1. RhCoCl6 (R-3), 6 GPa: DFT-HSE06 magnetization M 0.50 Bohr magnetons per atom
2. ZnO2 (zinc peroxide) (Pa-3), uniaxial [110] strain of +2%: DFT-PBEsol median optical transition energy E_med 9.092 eV, strain energy per atom 1.996 meV per atom, σ (uniaxial, tension positive) 3.465 GPa
3. Sn2AuPdLa (P4/nmm): PET-MAD-S 1.6 (machine-learned potential) atomic volume 23.4 A^3/atom
4. AuAgNi8 (P2/m): DFT-HSE06 magnetization M 0.72 Bohr magnetons per atom
5. Pt2TiS2Se4 (P-3m1): DFT (LDA) (remark: doubtful: it includes the strain energy of another functional's geometry) E_f -0.70 eV atom⁻¹
6. InAgZr (P-62m): DFT (LDA) average DOS within approximately ±0.2 eV of the Fermi level 0.594 states/eV per atom
7. Sb4S2Se3Te (Pm): HSE06+D3(BJ) threshold energy for strong absorption (10 per micrometer) 1.381 eV, reflectance R at λ = 589 nm 58.78 %, RI at 589 nm 6.380, Im(ñ) at 589 nm 2.729, Im(ñ) at 193 nm 1.664
8. FeZr2N (P6_3/mmc): WC average DOS within approximately ±0.2 eV of the Fermi level 0.469 states/eV per atom, spin polarization near the Fermi level -6.78 %, maximum spin magnetic moment on a single atom 1.187 μB
9. Ga3Cu2NiZrSc2 (Ima2): DFT-PBEsol E_f -0.58 eV atom⁻¹
10. Ni12Fe3Mn (P4/mmm): PET-OMat-S (machine-learned potential) (remark: without LO-TO splitting) ω_max(Γ) 283 cm-1
11. ZnHgMg2S4 (Cm), (010) biaxial strain, ε = +3%: WC median optical transition energy E_med 5.514 eV
12. Sc4CuAuAg6 (I4mm): PET-OMat-S (machine-learned potential) Hill-averaged shear modulus GH 37.29 GPa, modulus of elasticity (Hill average) 98.52 GPa, elastic tensor component C11 170.1 GPa, elastic tensor component C12 31.02 GPa, elastic tensor component C13 66.20 GPa, elastic tensor component C33 161.2 GPa